crystal & space group & case & method & remark & result \\
\hline
amorphous InGaZnO4 with a surface OH density of 6.9 nm⁻² & - & loss peak (mostly the O-H stretch of hydrogen-bonded OH bonded to two Zn) in the infrared difference spectrum (after less before, reacting groups only, field normal to the surface, 20 cm-1 line width) of the step O-H* + O-SiH2(NHtBu)* → (O)2SiH2* + tBuNH2 (earlier: SiH2(NHtBu)2 binds at O-H and loses NHtBu as tBuNH2), 1.2 nm² cell & r2SCAN+rVV10 & such values missed their lab check in r2SCAN+rVV10; one small patch, and a learned potential made the glass; the product may have lower forms & band position (harmonic approximation) 3670 cm-1 \\
clean Ir(111) surface & - & band of the bend of CH bonded to two C, Ir and Pt (mixed with the rock of CH2 bonded to C and Ir; the 5th highest in wavenumber of 5 such; 3 modes per cell) at the reacting site after the step Pt(MeCp)Me3 → C9H15Pt* + H* (Pt(MeCp)Me3 dissociates at a C-H bond of the ring's methyl), 1.0 nm² cell & r2SCAN+rVV10 & such values missed their lab check in r2SCAN+rVV10; the product may have lower forms & intensity-weighted band center in the harmonic approximation 795 cm-1; harmonic frequency with H replaced by D 580 cm-1 \\
a single Bi adatom on Nb(110) & - & - & r2SCAN+rVV10 & this method missed its lab check on barriers & adatom migration barrier for hopping in the most favorable direction 0.299 eV \\
hydroxylated monoclinic HfO2(001), with 7.6 bridging OH per nm² & - & band of the skeletal bend at Hf bonded to six O (mixed with the skeletal bend at Mo bonded to Cl and five O; Mo-O stretch of O bonded to two Hf and Mo; one mode per cell) at the reacting site after the step O-H* + MoO2Cl2 → O-MoO2Cl* + HCl, 1.1 nm² cell & PBEsol & not checked against measurements; the product may have lower forms; less sure, as it couples to atoms that were held & IR intensity per cell with the field normal to the surface 19 km/mol \\
amorphous In-Ga-Zn-O (In:Ga:Zn = 4:1:1) & - & O atom (neighbours In at 2.02 Å (which has 5 O), In at 2.03 Å (6 O), Zn at 2.09 Å (5 O); 3.99 Å from the defect) at an O vacancy (charge +2; the missing O was bonded to 4 In; nearest metals In at 2.0 Å, In at 2.6 Å, In at 2.6 Å, In at 2.7 Å and In at 3.6 Å) & r2SCAN ΔSCF & not checked against measurements; a learned potential made the glass; includes a lasting rearrangement of the glass; without the cell's charged background, about 0.2 eV higher per unit of positive charge & core-electron binding energy shift ΔCEBE of O 1s from the O mean in the defect-free film -0.74 eV \\
zincblende SiGe & - & Co on the Si site, an ordered alloy, charge -2, spin 3/2, about Td symmetry, nucleus: Si with 4 Ge at 2.39 to 2.40 Å, 7.86 Å from the atom with the most spin, mean of 12 alike & r2SCAN on HSE06 geometries & - & ∫(ρ↑ − ρ↓) dV over the atom's Voronoi cell 0.007 electrons \\
Al3 Ni2 & P-3m1, trigonal & vacancy-assisted Bi migration, on Al's site, paired with a vacancy of Al & r2SCAN & - & QTAIM (Bader) net atomic charge of Bi at the saddle point -0.27 e; local magnetic moment on Bi in the transition state 0 μB; saddle-point relaxation volume 8.2 Å^3; nearest bismuth-nickel distance at the transition state 2.49 Å; nearest bismuth-aluminum distance at the transition state 2.86 Å \\
Al3 Ru2 & I4/mmm, tetragonal & - & RPBE on rescaled r2SCAN geometries & not checked against measurements & ballistic conductance per cross-sectional area of the bulk crystal for [110] transport at room temperature 0.501 ×10¹⁵ S/m² \\